Calculated properties

Q: What does r²SCAN give for copper magnesium gallium sulfide (CuMg2GaS4) (I-4, No. 82)?
A: The net magnetic moment μ is 0.0 μB/atom.

Task: estimate the r2SCAN+rVV10 result for MgSiO5C (P1, No. 1).
Answer: net magnetic moment μ 0.0 μB/atom

Q: What does r²SCAN give for Nd2CuAlO6 (P21/c) (remark: 4f moments left out)?
A: The net magnetic moment μ is 0.0 μB/atom.

Task: estimate the r²SCAN result for CsPF6 (cesium hexafluorophosphate) (F-43m, No. 216).
Answer: net magnetic moment μ 0.0 μB/atom

Task: estimate the r²SCAN result for strontium calcium molybdenum telluride (SrCaMoTe4) (P2/m, No. 10).
Answer: net magnetic moment μ 0.0 μB/atom

Q: What does r2SCAN+U give for PdO2 (palladium dioxide) (P-3m1, No. 164)?
A: The net magnetic moment μ is 0.0 μB/atom.

Task: estimate the r2SCAN+rVV10 result for SiAsSe (P2/m, No. 10).
Answer: net magnetic moment μ 0.0 μB/atom

Task: estimate the r²SCAN result for calcium yttrium hafnium selenide (CaY2HfSe6) (Fdd2, No. 43).
Answer: net magnetic moment μ 0.0 μB/atom